First-principles data

## α-quartz SiO2(0001), fully dehydroxylated, Si–O–Si bridged, etch step (*O)2SiF2 + HF(g) → (*O)SiF3 + *OH (HF breaking the Si-O back bond; once the site has reacted with 2 HF), lateral cell size: 1.44 nm²
transition-state theory on HSE06-D3(BJ)//r2SCAN+rVV10 with a ωB97M-V cluster correction results
remark: r2SCAN+rVV10 missed its lab check on barriers
log10 of the rate of crossing the barrier in s⁻¹ (from the gas at 1 Torr, per free site, 25 °C): -9.2
log10 of the rate of crossing the barrier in s⁻¹ (from the gas at 1 Torr, per free site, 250 °C): -4.6
log10 of the rate of crossing the barrier in s⁻¹ (from the gas at 1 Torr, per free site, 600 °C): -2.0
log10 of the rate constant of crossing the barrier in s⁻¹ (from the adsorbed state, 25 °C): -3.2
log10 of the rate constant of crossing the barrier in s⁻¹ (from the adsorbed state, 250 °C): 2.7

## tantalum carbide (TaC) (Fm-3m), Ca diffusing by the vacancy mechanism, Ta sublattice, paired with V_Ta, rich limits at the elemental references or the onset of spontaneous vacancy formation, other compounds not considered
PBEsol on r2SCAN geometries results
remark: the same calculation in r2SCAN missed its lab check; a saddle isn't fully relaxed; diffusion in real samples may be far faster
activation energy of diffusion with equilibrium vacancies (Ta-rich): 9.09 eV
activation energy of diffusion with equilibrium vacancies (C-rich): 8.66 eV

## a free-standing (010) film of 10 cation layers cut from θ (C2/m) Al2O3, indexed on a 11.8 × 2.9 × 5.6 Å cell, with 6 H2O taken up on each face per 64 Å² cell
r2SCAN+rVV10 results
remark: not checked against measurements
mean bond length of H2O bound to 1 cation (at the surface): 2.04 Å
mean Bader charge of H2O bound to 1 cation (at the surface): -0.04 e

## amorphous In-Ga-Zn oxide (In:Ga:Zn = 1:3:2), O atom (bonded to 1 In and 2 Zn; 3.79 Å from the defect) at interstitial H (charge -1; as a hydroxyl; nearest metals Ga at 2.4 Å, Ga at 2.7 Å, Ga at 2.7 Å, Zn at 2.7 Å and Zn at 2.7 Å)
DFT (r2SCAN) results
remark: such values missed their lab check; a learned potential made the glass; metals trap two of the electrons, and in HSE06 such forms are almost never as stable as charge +1; includes a lasting rearrangement of the glass
quadrupole coupling C_Q of ¹⁷O: 5.57 MHz
field-gradient asymmetry η: 0.47

## Mg-substituted polar orthorhombic HfO2 with Mg on 6.25% of cation sites and 3.12% of the O sites vacant to compensate it, (111) epitaxial film, biaxial strain of 0%, alloy modelled by one Hf30Mg2O62 SQS, spatially uniform switching by oxygen transit through the metal planes, via Pbcm
r2SCAN+rVV10 results
remark: not checked against measurements
switching barrier: 172.3 meV per formula unit
energy of the reversed state relative to the start, with the dopants left in place: 18.9 meV per formula unit
spontaneous polarization (half the charge switched along c): 69.3 μC/cm²
spontaneous polarization (normal to the film): 40.4 μC/cm²

## Sc diffusion along the (10-12)[1-210] symmetric tilt grain boundary in hcp Ru
DFT (r2SCAN) results
remark: this method missed its lab check
energy of the substitutional Sc above the most stable state of Sc there: 0.00 eV
energy of the pair of substitutional Sc and a vacancy on Ru sites above the most stable state of Sc there: 1.17 eV

## germanium (Ge), P_Ge–V_Ge center, at the measured lattice, charge 0, spin 1/2, about Cs symmetry, nucleus: Ge with 4 Ge at 2.44 to 2.47 Å, 4.18 Å from the atom with the most spin, mean of 2 alike
hybrid DFT (HSE06) results
remark: probably depends on the cell's size; sensitive to the k-mesh
net spin on the atom (in its Voronoi cell): 0.039 electrons
net s spin on the atom (in its PAW sphere): 0.002 electrons
net p spin on the atom (in its PAW sphere): 0.022 electrons
net d spin on the atom (in its PAW sphere): 0.001 electrons

## copper (Cu) (Fm-3m), randomly distributed Co_Cu substitutional defects, c = 12.0/100 per lattice site, FM starting guess
LDA on PBEsol geometries results
remark: from only two cells
density of states at the Fermi level: 0.57 states/(eV atom)

## monoclinic HfO2 (P21/c), Si on Hf's site next to interstitial Li, in its lowest form at each charge
hybrid DFT (HSE06) results
remark: not checked against measurements
relaxation volume (charge +1, Fermi level at the valence band top): -4.4 Å³
relaxation volume (charge +1, Fermi level at the conduction band bottom): -4.3 Å³
slope of the formation energy with tensile biaxial strain in the (001) plane (charge +1, Fermi level at the valence band top): 249 meV/%
slope of the formation energy with tensile strain under uniaxial stress along [100] (charge +1, Fermi level at the valence band top): 94 meV/%

## hexagonal lanthanum oxide (P-3m1), Cu_La center, spin state with total moment 2 μB for defect charge +2 and 1 μB for defect charge +1
DD-r2SCAN results
remark: it has rearranged away from the named sites; the same atoms are lower as another defect; the host also self-traps holes; such values missed their lab check
vertical photoionization energy (hole release from charge +2): 2.23 eV

## (Ca, Nb) co-doped monoclinic ZrO2 (P21/c) with 6.25% Ca and 12.5% Nb on the cation sites, cell and ions relaxed to zero stress, single Zr26Nb4Ca2O64 SQS cell
r2SCAN+rVV10 results
effective coordination number of O: 3.3
mean bond length of O: 2.128 Å

## amorphous SiCN:H with a hydrogen content of 21 at.% (simulation cell Si46N32C26H28), reaction Si-H + HBr → Si-Br + H2 of one molecule with one Si-H bond, at one 1.5 Å bond picked as typical, with the attacked Si bonded to H at 1.50, C at 1.82, C at 1.84 and C at 1.88 Å, and the leaving H to 1 Si, before the molecule comes
r2SCAN+rVV10 results
remark: the glass is a bond-switching model
Bader charge of the attacked Si: 2.76 e
Bader charge of the leaving H: -0.68 e

## N_O point defect close to the interface of amorphous Al2O3 on amorphous InGaZn4O7, 0.3 Å into the amorphous Al2O3 from interface 1, at a site bonded to 1 Al + 1 Ga + 2 Zn, Fermi level at the VBM of amorphous InGaZn4O7, against N2 molecules and O2 molecules
hybrid DFT (HSE06) results
remark: one site in one model; not converged with the cell's size; not checked against measurements
formation energy (charge +1): 3.52 eV

## insertion reaction AlF3 + GeH2 → Al(GeH2F)F2 in the gas phase
ωB97M-V//ωB97X-D3(BJ) results
remark: a species has a lower isomer
reaction enthalpy at 298 K: -57.7 kJ/mol
Gibbs energy of reaction at 100 °C and 1 bar: -11.7 kJ/mol
Gibbs energy of reaction at 200 °C and 1 bar: 1.2 kJ/mol
Gibbs energy of reaction at 300 °C and 1 bar: 14.1 kJ/mol
Gibbs energy of reaction at 400 °C and 1 bar: 26.9 kJ/mol

## layered hexagonal ZnO, held flat, with Sn substituted on 4.17% of cation sites and 4.17% of cation sites left vacant for charge compensation, cell and ions relaxed to zero stress, single Zn44Sn2O48 SQS cell
r2SCAN+rVV10 results
remark: not checked against measurements
energy relative to the wurtzite phase: 59.4 meV per formula unit

## interstitial O near the interface of SiO2 on the polar faces of 4H-SiC (model 3), 0.3 Å into the 4H-SiC from interface 1, the Si face, (0001), of 4H-SiC against SiO2, bonded to 2 Si at charge 0, bonded to 2 Si at charge -2
hybrid DFT (HSE06) results
remark: one site in one model; its depth differs with its charge; this method missed its lab check
isotropic O-17 hyperfine coupling of the atom with the most spin (charge state -1): -44.0 MHz

## amorphous In-Ga mixed oxide with a molar In-to-Ga ratio of 2:1, In atom (bonded to 5 O at 2.04 to 2.24 Å), undefected host, quenched structure no. 3
LAK on r2SCAN geometries results
remark: such values missed their lab check, which had only other elements; a learned potential made the glass
quadrupole coupling C_Q of ¹¹⁵In: -162 MHz

## initially clean buckled-dimer Si(100)-p(2×2) with 13.5 F atoms added per nm², one impact of a neutral 15 eV Ar atom, incident along the normal, aimed at a point 0.1 Å from the highest atom, which is F, on a line that passes 0.10 Å from F 1.0 Å above the top and 1.01 Å from Si 0.2 Å below the top, slab at 0 K, depths below the host's highest atom, negative above it
r2SCAN molecular dynamics results
remark: the total energy wasn't well conserved; one trajectory, not a mean
kinetic energy of the slab (at 372 fs): 3.32 eV
kinetic energy of the slab (at 498 fs): 2.48 eV

## h-BN (P63/mmc), C on B's site next to interstitial H, at the measured lattice, charge +1, spin 1/2, about C3v symmetry, nucleus: N with 3 B at 1.43 to 1.46 Å, 3.23 Å from the atom with the most spin, mean of 3 alike
DD-PBE0 on HSE06 geometries results
remark: this charge is never the stable one
isotropic ¹⁴N hyperfine coupling a: 1.38 MHz
axial ¹⁴N hyperfine coupling b (A∥ = a + 2b): 1.70 MHz
quadrupole coupling eQVzz/h of ¹⁴N: -0.08 MHz
net spin on the atom (in its Voronoi cell): 0.033 electrons

## gaseous V(SH)2, name: bis(sulfanyl)vanadium
G0W0@ωB97X-D3(BJ)//ωB97X-D3(BJ) results
remark: not checked against measurements
binding energy of occupied level 7 (counted from the highest, with levels of like energy grouped): 10.0 eV
binding energy of occupied level 8 (counted from the highest, with levels of like energy grouped): 11.2 eV
binding energy of occupied level 9 (counted from the highest, with levels of like energy grouped): 11.7 eV
binding energy of occupied level 10 (counted from the highest, with levels of like energy grouped): 13.7 eV
binding energy of occupied level 11 (counted from the highest, with levels of like energy grouped): 14.0 eV
binding energy of occupied level 12 (counted from the highest, with levels of like energy grouped): 21.7 eV

## Mo–N bond scission by HCl(aq) in the MoO2(OH)-NHMoO2OH cluster model of an oxidized Mo nitride surface, reactants plus 3 explicit H2O, preformed etchant complex conc. 1 M, incoming group attaches to the metal first
PBE0-D3(BJ)/SMD//B3LYP-D4 results
remark: this method missed its lab check; the change with temperature is unreliable; the metal has fewer neighbors than in many solids, so may react far more easily than its film; the metal may hold too few waters; ωB97M-V's barriers on metals are below measured ones; forms with a further bridge, which can be much lower, were left out
log10 of the Eyring rate per bond in s⁻¹ (80 °C, 1 mol/L of preassociated etchant): 10.2

## reaction W((CH3)3CN)2(N(CH3)2)2(g) + 12 H2O(g) → W(s) + 12 CO(g) + 27 H2(g) + 2 N2(g)
r2SCAN+rVV10//rev-vdW-DF2 results
remark: this method missed its lab check, putting depositions too far uphill
electronic reaction energy: 29.22 eV
reaction free energy with each gas at 1 bar (200 °C): 5.97 eV
reaction free energy with each gas at 1 bar (300 °C): 2.35 eV
reaction free energy with each gas at 1 bar (400 °C): -1.32 eV

## m-zirconia, Mg_Zr–V_O center, charge +1, spin 1/2, on the O site with 3 Zr at a mean 2.09 Å, about C1 symmetry, nucleus: O with 1 Mg at 2.19 Å and 2 Zr at 2.21 to 2.31 Å, with the most spin
hybrid DFT (HSE06) results
remark: this charge is never the stable one
net p spin on the atom (in its PAW sphere): 0.675 electrons

## HF-covered fluorinated anatase TiO2(001) (4.7 terminal F and 6.2 adsorbed HF per nm²), in-plane supercell area: 1.28 nm2
r2SCAN+rVV10 results
remark: a rebuilt layer, which a real surface needn't reach; from a provisional projection
mean ICOHP of the intact back bonds to Ti before the modification (surface O bonded to 1 H of the added atoms): -4.05 eV
mean ICOHP of the intact back bonds to Ti after the modification (surface O bonded to 1 H of the added atoms): -2.48 eV